DFT results

Crystal, Space group, System, Functional, Result
In7Sn2, #162, +1.6% biaxial strain parallel to (11-20), r2SCAN, a-axis lattice constant 5.913 Å; lattice parameter c 8.158 Å; ρ_calc 7.097 g/cc; average nearest-neighbor distance 3.340 Å; shortest Sn–X distance (X in the first shell) 3.337 Å; distance from tin to the furthest atom in its first coordination sphere 3.456 Å
GeIrNiSi, #31, -, r2SCAN, a-axis lattice constant 3.505 Å; lattice parameter b 5.303 Å; lattice parameter c 5.986 Å; ρ_calc 10.49 g/cc; average nearest-neighbor distance 2.367 Å
Ga2Se6Zn3, #146, +1% uniaxial deformation along [0001], r2SCAN, a-axis lattice constant 6.853 Å; lattice parameter c 19.55 Å; ρ_calc 5.071 g/cc; average nearest-neighbor distance 2.411 Å; shortest Se–X distance (X in the first shell) 2.372 Å; distance from selenium to the furthest atom in its first coordination sphere 2.518 Å
BrIK4O, #107, -, r2SCAN, a-axis lattice constant 5.208 Å; lattice parameter c 17.05 Å; ρ_calc 2.724 g/cc; average nearest-neighbor distance 2.837 Å